r²SCAN run on Sc3In2N5 [P-3m1, no. 164] finished: mass density = 6.08 g/cc, ΔE vs. competing phases = 78 meV/atom, cohesive energy per atom = 5.35 eV atom⁻¹
r²SCAN run on Hf3PtC2 [Cmcm, no. 63] finished: mass density = 14.37 g/cc, ΔE vs. competing phases = 103 meV/atom, cohesive energy per atom = 7.69 eV atom⁻¹, DOS at EF = 0.43 per eV per atom
r2SCAN+rVV10 run on GeO [Pca21, no. 29] finished: mass density = 4.67 g/cc, cohesive energy per atom = 4.71 eV atom⁻¹
r2SCAN+rVV10 run on Y2FeS4 [P-1, no. 2] finished: mass density = 4.01 g/cc, ΔE vs. competing phases = 50 meV/atom, cohesive energy per atom = 5.54 eV atom⁻¹, DOS at EF = 0.17 per eV per atom
r2SCAN+U run on Ni2SiO5 [C2/m, no. 12] finished: mass density = 4.00 g/cc, ΔE vs. competing phases = 26 meV/atom
r²SCAN run on AgScMoO5 [P21/c, no. 14] finished: mass density = 4.96 g/cc, ΔE vs. competing phases = 94 meV/atom, cohesive energy per atom = 5.58 eV atom⁻¹
r2SCAN+U run on MnScTiO5 [P21/c, no. 14] finished: mass density = 4.34 g/cc, ΔE vs. competing phases = 10 meV/atom
r2SCAN+rVV10 run on Sc3MgPtP5 [P3m1, no. 156] finished: mass density = 4.69 g/cc, ΔE vs. competing phases = 124 meV/atom, cohesive energy per atom = 5.06 eV atom⁻¹, DOS at EF = 0.20 per eV per atom
r²SCAN run on TaVGe2 [Immm, no. 71] finished: mass density = 10.23 g/cc, ΔE vs. competing phases = 105 meV/atom, cohesive energy per atom = 5.35 eV atom⁻¹, DOS at EF = 0.48 per eV per atom
r2SCAN+rVV10 run on Y4O5 [P2] finished: mass density = 4.83 g/cc, ΔE vs. competing phases = 52 meV/atom, cohesive energy per atom = 7.09 eV atom⁻¹
r²SCAN run on Nb5Ru4B [C2/m] finished: mass density = 9.57 g/cc, ΔE vs. competing phases = 145 meV/atom, cohesive energy per atom = 6.63 eV atom⁻¹, DOS at EF = 0.52 per eV per atom
r²SCAN run on GaSiBO5 [Pnma] finished: mass density = 4.14 g/cc, ΔE vs. competing phases = 92 meV/atom, cohesive energy per atom = 5.99 eV atom⁻¹
r2SCAN+rVV10 run on CsPbVSe4 [Pnma, no. 62] finished: mass density = 5.25 g/cc, ΔE vs. competing phases = 7 meV/atom, cohesive energy per atom = 3.73 eV atom⁻¹
r²SCAN run on epsilon-Cu3Sn [Pmmn, no. 59] finished: mass density = 9.16 g/cc, ΔE vs. competing phases = 32 meV/atom, cohesive energy per atom = 3.70 eV atom⁻¹, DOS at EF = 0.26 per eV per atom; vs expt.: density 8.9 g/cm³ (orthorhombic Cu3Ti type)
r²SCAN run on BaMo2O6 [P4/m, no. 83] finished: mass density = 5.93 g/cc, ΔE vs. competing phases = 68 meV/atom, cohesive energy per atom = 5.85 eV atom⁻¹, DOS at EF = 0.18 per eV per atom
r2SCAN+rVV10 run on AgCuPO4 [P21/c] finished: mass density = 5.50 g/cc, cohesive energy per atom = 4.69 eV atom⁻¹
r²SCAN run on Al3O4 [P63/mmc, no. 194] finished: mass density = 3.27 g/cc, ΔE vs. competing phases = 144 meV/atom, cohesive energy per atom = 6.17 eV atom⁻¹
r²SCAN run on KNiP2O7 [P21/c, no. 14] finished: mass density = 3.26 g/cc, ΔE vs. competing phases = 21 meV/atom, cohesive energy per atom = 5.02 eV atom⁻¹
r2SCAN+rVV10 run on Pb5Po2S3 [R-3m] finished: mass density = 8.51 g/cc, cohesive energy per atom = 3.42 eV atom⁻¹
r²SCAN run on LaTiVO6 [Cm, no. 8] finished: mass density = 4.72 g/cc, ΔE vs. competing phases = 122 meV/atom, cohesive energy per atom = 6.55 eV atom⁻¹
r²SCAN run on YNiO3 [P1, no. 1] finished: mass density = 5.35 g/cc, cohesive energy per atom = 5.85 eV atom⁻¹
r²SCAN run on MnAs [P4/nmm, no. 129] finished: mass density = 4.95 g/cc, ΔE vs. competing phases = 269 meV/atom, cohesive energy per atom = 3.23 eV atom⁻¹, DOS at EF = 0.19 per eV per atom; vs expt.: MnAs (phase not stated): density 6.18 g/cm³ (hexagonal)
r²SCAN run on NaCaNi2N2 [P42/nnm, no. 134] finished: mass density = 4.03 g/cc, ΔE vs. competing phases = 35 meV/atom, cohesive energy per atom = 4.09 eV atom⁻¹, DOS at EF = 0.35 per eV per atom
r²SCAN run on CaBi2TeSe3 [R3m] finished: mass density = 6.35 g/cc, ΔE vs. competing phases = 21 meV/atom, cohesive energy per atom = 3.28 eV atom⁻¹
r2SCAN+U run on Fe2Ga2VO8 [P21/m, no. 11] finished: mass density = 4.88 g/cc, ΔE vs. competing phases = 28 meV/atom
r2SCAN+rVV10 run on AgCu2SbO4 [Cc, no. 9], treated as non-magnetic finished: mass density = 6.40 g/cc, cohesive energy per atom = 4.06 eV atom⁻¹, DOS at EF = 0.022 per eV per atom
r2SCAN+U+rVV10 run on PbTiO2 [Cmcm], no spin finished: mass density = 7.18 g/cc, DOS at EF = 0.197 per eV per atom
r2SCAN+rVV10 run on Bi2IrSe5 [P-3m1] finished: mass density = 8.13 g/cc, ΔE vs. competing phases = 189 meV/atom, cohesive energy per atom = 3.52 eV atom⁻¹, DOS at EF = 0.45 per eV per atom
r²SCAN run on LiCdCo2Mn4S8 [P-42m, no. 111] finished: mass density = 3.59 g/cc, ΔE vs. competing phases = 43 meV/atom, cohesive energy per atom = 3.94 eV atom⁻¹, DOS at EF = 0.42 per eV per atom
r2SCAN+U run on CoF3 [Cmmm] finished: mass density = 3.51 g/cc, ΔE vs. competing phases = 29 meV/atom; vs expt.: CoF3 (phase not stated): density 3.88 g/cm³ (hexagonal crystals)
r²SCAN run on Nb4Mo2AlBi [Pmmm] finished: mass density = 9.43 g/cc, ΔE vs. competing phases = 106 meV/atom, cohesive energy per atom = 5.45 eV atom⁻¹, DOS at EF = 0.40 per eV per atom
r²SCAN run on Co3RhSi2 [P21/m], no spin finished: mass density = 8.42 g/cc, cohesive energy per atom = 5.18 eV atom⁻¹, DOS at EF = 0.898 per eV per atom